Calculated properties

compound, symmetry, theory, result
triclinic C5H22B11NSn, P-1, r2SCAN+rVV10, N-site Vzz -2.17 ×10²¹ V/m²; (Vxx − Vyy)/Vzz at the N site 0.68; absolute value of the nuclear quadrupole coupling constant of nitrogen 1.07 MHz; highest zero-field quadrupole resonance frequency of the N nuclei 0.987 MHz; Sn-site Vzz -17.3 ×10²¹ V/m²; (Vxx − Vyy)/Vzz at the Sn site 0.05
tetragonal MgZr3N4, I4/mmm, r2SCAN meta-GGA, Mg-site Vzz 0.11 ×10²¹ V/m²; (Vxx − Vyy)/Vzz at the Mg site 0.00; absolute value of the nuclear quadrupole coupling constant of magnesium 0.516 MHz; highest zero-field quadrupole resonance frequency of the Mg nuclei 0.155 MHz
Ta3SiS6, P63/mcm, r2SCAN meta-GGA, Si-site Vzz 0.32 ×10²¹ V/m²; (Vxx − Vyy)/Vzz at the Si site 0.00; S-site Vzz 4.99 ×10²¹ V/m²; (Vxx − Vyy)/Vzz at the S site 0.33; absolute value of the nuclear quadrupole coupling constant of sulfur 8.37 MHz; highest zero-field quadrupole resonance frequency of the S nuclei 4.26 MHz
Ba2Ca2Bi2Se, I4/mmm, r2SCAN+rVV10, Se-site Vzz 4.15 ×10²¹ V/m²; (Vxx − Vyy)/Vzz at the Se site 0.00
monoclinic La6SbAs3P2, C2/m, r2SCAN+rVV10, Sb-site Vzz -0.66 ×10²¹ V/m²; (Vxx − Vyy)/Vzz at the Sb site 0.75; absolute value of the nuclear quadrupole coupling constant of antimony 8.73 MHz; highest zero-field quadrupole resonance frequency of the Sb nuclei 2.41 MHz; P-site Vzz -0.15 ×10²¹ V/m²; (Vxx − Vyy)/Vzz at the P site 0.28
triclinic K4YPu3O12, P-1, r2SCAN+U, Y-site Vzz 2.10 ×10²¹ V/m²; (Vxx − Vyy)/Vzz at the Y site 0.88
stannite-type CuZn2InS4, -, r2SCAN meta-GGA, S-site Vzz 4.55 ×10²¹ V/m²; (Vxx − Vyy)/Vzz at the S site 0.81; absolute value of the nuclear quadrupole coupling constant of sulfur 7.63 MHz; highest zero-field quadrupole resonance frequency of the S nuclei 4.21 MHz
C15H18ClNO, P-1, r2SCAN+rVV10, O-site Vzz -23.4 ×10²¹ V/m²; (Vxx − Vyy)/Vzz at the O site 0.84; absolute value of the nuclear quadrupole coupling constant of oxygen 14.5 MHz; highest zero-field quadrupole resonance frequency of the O nuclei 3.93 MHz; N-site Vzz -13.7 ×10²¹ V/m²; (Vxx − Vyy)/Vzz at the N site 0.68
monoclinic La(SO4)(OH), P2_1/c, r2SCAN meta-GGA, La-site Vzz 6.57 ×10²¹ V/m²; (Vxx − Vyy)/Vzz at the La site 0.92; absolute value of the nuclear quadrupole coupling constant of lanthanum 32.7 MHz; highest zero-field quadrupole resonance frequency of the La nuclei 6.37 MHz; H-site Vzz 4.08 ×10²¹ V/m²; (Vxx − Vyy)/Vzz at the H site 0.02
Sc4HfN4, I4/m, r2SCAN meta-GGA, Sc-site Vzz 1.13 ×10²¹ V/m²; (Vxx − Vyy)/Vzz at the Sc site 0.76; absolute value of the nuclear quadrupole coupling constant of scandium 5.99 MHz; highest zero-field quadrupole resonance frequency of the Sc nuclei 1.20 MHz; Hf-site Vzz 48.8 ×10²¹ V/m²; (Vxx − Vyy)/Vzz at the Hf site 0.00
monoclinic KB3SeO7, P2_1/c, r2SCAN meta-GGA, K-site Vzz -1.31 ×10²¹ V/m²; (Vxx − Vyy)/Vzz at the K site 0.95; absolute value of the nuclear quadrupole coupling constant of potassium 1.91 MHz; highest zero-field quadrupole resonance frequency of the K nuclei 1.09 MHz; Se-site Vzz -37.9 ×10²¹ V/m²; (Vxx − Vyy)/Vzz at the Se site 0.23
orthorhombic Ti5CuZn4, Pmma, r2SCAN meta-GGA, Cu-site Vzz 1.35 ×10²¹ V/m²; (Vxx − Vyy)/Vzz at the Cu site 0.31; absolute value of the nuclear quadrupole coupling constant of copper 7.17 MHz; highest zero-field quadrupole resonance frequency of the Cu nuclei 3.64 MHz
rhombohedral Sc4Ni2Rh, R-3m, r2SCAN meta-GGA, Ni-site Vzz -0.83 ×10²¹ V/m²; (Vxx − Vyy)/Vzz at the Ni site 0.00; absolute value of the nuclear quadrupole coupling constant of nickel 3.24 MHz; highest zero-field quadrupole resonance frequency of the Ni nuclei 1.62 MHz; Rh-site Vzz 0.01 ×10²¹ V/m²
monoclinic AgCrZrS4, P2/m, r2SCAN meta-GGA, Zr-site Vzz -1.86 ×10²¹ V/m²; (Vxx − Vyy)/Vzz at the Zr site 0.03; absolute value of the nuclear quadrupole coupling constant of zirconium 7.93 MHz; highest zero-field quadrupole resonance frequency of the Zr nuclei 2.38 MHz
orthorhombic CaAg2F5, Pbcn, r2SCAN meta-GGA, Ag-site Vzz 6.46 ×10²¹ V/m²; (Vxx − Vyy)/Vzz at the Ag site 0.72; Ca-site Vzz 1.70 ×10²¹ V/m²; (Vxx − Vyy)/Vzz at the Ca site 0.51; absolute value of the nuclear quadrupole coupling constant of calcium 1.68 MHz; highest zero-field quadrupole resonance frequency of the Ca nuclei 0.350 MHz
Sc3Sn, I4/mmm, r2SCAN meta-GGA, Sn-site Vzz 7.38 ×10²¹ V/m²; (Vxx − Vyy)/Vzz at the Sn site 0.00
monoclinic TlEuMnS3, P2_1/m, r2SCAN meta-GGA, Tl-site Vzz 5.61 ×10²¹ V/m²; (Vxx − Vyy)/Vzz at the Tl site 0.14; Eu-site Vzz -3.26 ×10²¹ V/m²; (Vxx − Vyy)/Vzz at the Eu site 0.67; absolute value of the nuclear quadrupole coupling constant of europium 71.3 MHz; highest zero-field quadrupole resonance frequency of the Eu nuclei 19.9 MHz
monoclinic Ca2Zn3Ga, Cm, r2SCAN meta-GGA, Ga-site Vzz 3.87 ×10²¹ V/m²; (Vxx − Vyy)/Vzz at the Ga site 0.43; absolute value of the nuclear quadrupole coupling constant of gallium 16.0 MHz; highest zero-field quadrupole resonance frequency of the Ga nuclei 8.24 MHz
hexagonal Ca2Zn6Si3, P-62m, r2SCAN meta-GGA, Ca-site Vzz -0.15 ×10²¹ V/m²; (Vxx − Vyy)/Vzz at the Ca site 0.00; absolute value of the nuclear quadrupole coupling constant of calcium 0.150 MHz; highest zero-field quadrupole resonance frequency of the Ca nuclei 0.032 MHz; Si-site Vzz -1.52 ×10²¹ V/m²; (Vxx − Vyy)/Vzz at the Si site 0.88
monoclinic RbCuH2F8, C2/m, r2SCAN meta-GGA, Rb-site Vzz 3.63 ×10²¹ V/m²; (Vxx − Vyy)/Vzz at the Rb site 0.90; absolute value of the nuclear quadrupole coupling constant of rubidium 11.7 MHz; highest zero-field quadrupole resonance frequency of the Rb nuclei 6.60 MHz; Cu-site Vzz 1.07 ×10²¹ V/m²; (Vxx − Vyy)/Vzz at the Cu site 0.62
trigonal LiPd2Sn2, P-3m1, r2SCAN meta-GGA, Li-site Vzz 0.14 ×10²¹ V/m²; (Vxx − Vyy)/Vzz at the Li site 0.00; absolute value of the nuclear quadrupole coupling constant of lithium 0.134 MHz; highest zero-field quadrupole resonance frequency of the Li nuclei 0.067 MHz; Sn-site Vzz -13.5 ×10²¹ V/m²; (Vxx − Vyy)/Vzz at the Sn site 0.00
tetragonal RuAgZn2, P4/mmm, r2SCAN meta-GGA, Zn-site Vzz 5.87 ×10²¹ V/m²; (Vxx − Vyy)/Vzz at the Zn site 0.38; absolute value of the nuclear quadrupole coupling constant of zinc 17.3 MHz; highest zero-field quadrupole resonance frequency of the Zn nuclei 5.06 MHz
orthorhombic V2NiPt3, Pmm2, r2SCAN meta-GGA, Ni-site Vzz 1.28 ×10²¹ V/m²; (Vxx − Vyy)/Vzz at the Ni site 0.77; absolute value of the nuclear quadrupole coupling constant of nickel 5.03 MHz; highest zero-field quadrupole resonance frequency of the Ni nuclei 2.75 MHz
Ca4CuAu, C2/c, r2SCAN meta-GGA, Cu-site Vzz -3.05 ×10²¹ V/m²; (Vxx − Vyy)/Vzz at the Cu site 0.25; absolute value of the nuclear quadrupole coupling constant of copper 16.2 MHz; highest zero-field quadrupole resonance frequency of the Cu nuclei 8.19 MHz